Within r2SCAN+U+rVV10, CsPbFe2Cl8 (#2) is found to have a first-neighbor distance r(Fe–Cl) of 2.22 Å, a first-neighbor distance r(Pb–Cl) of 2.87 Å and a first-neighbor distance r(Cs–Cl) of 3.46 Å.